First-principles data

rutile TiO2 with 1 Mg for Ti and 1 O vacancy in 8 formula units, lowest arrangement found, (001) film at +2% biaxial strain, space group P1 / PBEsol (remark: not checked against measurements) / calculated energy gap: 2.28 eV
4-layer stack of InSe in AbbA BccB CaaC AccA stacking, registry given bottom first, anions in caps / LDA (remark: not checked against measurements) / calculated energy gap: 0.68 eV
layered hexagonal (held flat) Al0.75Sc0.25N with La on 16.7% of the cation sites, clamped to the wurtzite phase's (0001) plane at +2% biaxial strain, one quasi-random Al28Sc12La8N48 cell / HSE06 on r2SCAN+rVV10 geometries (remark: this method missed its lab check) / calculated energy gap (counting any defect levels): 2.26 eV
HfO2 (polar orthorhombic Pca2₁) doped with Al on 6.25% of the cation sublattice and charge-balanced by vacancies on 1.56% of O sites, (001) film under +1% biaxial strain, one quasirandom Hf30Al2O63 supercell, lowest of the unconstrained polarization-reversal paths found, 32 f.u. reversed / HSE06 on r2SCAN+rVV10 geometries / calculated energy gap (at the transition state): 5.37 eV
gallium-doped tetragonal ZrO2 (space group P42/nmc) with Ga on 12.5% of its cation sites and compensating vacancies on 3.12% of its O sites, in-plane cell vectors of the polar phase's (111) plane scaled by -2% biaxial strain, own orientation of lowest energy, one special quasi-random Zr28Ga4O62 cell / LDA (remark: not checked against measurements; the tetragonal cell is distorted, and is tetragonal only on average) / calculated energy gap (counting any defect levels): 3.70 eV
wurtzite GaN alloyed with Zn and Hf at 16.7% and 16.7% of the cation sites, respectively, σ = 0, single SQS configuration, Ga32Zn8Hf8N48 / HSE06 (remark: this method missed its lab check) / calculated energy gap (counting any defect levels): 2.54 eV
wurtzite AlN with Sc on 16.7% of the cation sites, with the dopants filling adjacent basal planes in turn, stress-free, Al40Sc8N48 cell, uniform polarization reversal through the layered hexagonal structure / HSE06 on r2SCAN+rVV10 geometries / calculated energy gap (at the transition state): 4.02 eV
La-doped anatase TiO2 with 2 La substituting for Ti and 1 oxygen vacancy per 12 formula units, lowest-energy configuration found, zero stress, space group P1 / HSE06 on r2SCAN+rVV10 geometries (remark: not checked against measurements; the anatase cell is partly reconstructed) / calculated energy gap: 4.58 eV
nickel-doped HfO2, monoclinic P21/c polymorph, 6.25% cation-site substitution, 3.12% of O sites vacant as compensation, σ = 0, single SQS configuration, Hf30Ni2O62 / HSE06 on r2SCAN+rVV10 geometries (remark: not checked against measurements) / calculated energy gap (counting any defect levels): 4.40 eV
polar orthorhombic (Pca21) HfO2 with Al on 6.25% of the cation sites and Nb on 6.25% of the cation sites, stress-free, one quasi-random Hf28Al2Nb2O64 cell, lowest unconstrained path found for polarization reversal in 32 formula units / HSE06 on r2SCAN+rVV10 geometries / calculated energy gap (at the transition state): 4.81 eV
ZrO2:Sn (Pca2₁, Sn on 6.25% of cation sites), σ = 0, single SQS configuration, Zr30Sn2O64 / HSE06 (remark: not checked against measurements) / calculated energy gap (counting any defect levels): 5.38 eV
defect pyrochlore AgNbO3, P1 space group, no applied stress / HSE06 on r2SCAN+rVV10 geometries (remark: not checked against measurements; functionals give different forms of the defect-pyrochlore cell; the defect-pyrochlore cell's phonons weren't tested) / calculated energy gap: 2.60 eV
polar orthorhombic (Pca21) Hf0.5Zr0.5O2 with Sb on 12.5% of the cation sites and compensating vacancies on 3.12% of the O sites, stress-free, one quasi-random Hf14Zr14Sb4O62 cell, uniform polarization reversal with the polar and spacer layers swapping roles / HSE06 on r2SCAN+rVV10 geometries / calculated energy gap (at the transition state): 3.34 eV
Y,Si-codoped polar orthorhombic (Pca2_1) ZrO2 with Y on 6.25% and Si on 3.12% of the cation sites and compensating vacancies on 1.56% of the O sites, σ = 0, single SQS configuration, Zr29Y2SiO63 / HSE06 on r2SCAN+rVV10 geometries (remark: not checked against measurements) / calculated energy gap (counting any defect levels): 5.21 eV
rutile TiO2 with 1 Hf for Ti in 8 formula units, (110) film at -2% biaxial strain, space group C2/m / LDA (remark: not checked against measurements; for one orientation of the dopants) / calculated energy gap: 1.93 eV
cation-codoped polar orthorhombic ZrO2 containing Y (12.5% of cation sites) and Ta (12.5% of cation sites), σ = 0, single SQS configuration, Zr24Y4Ta4O64 / HSE06 on r2SCAN+rVV10 geometries (remark: not checked against measurements) / calculated energy gap (counting any defect levels): 5.19 eV